First-principles data

crystal; symmetry; method; magnetic moment [μB/atom]
Cr2V3O6; C2/m; r2SCAN+U; 0.00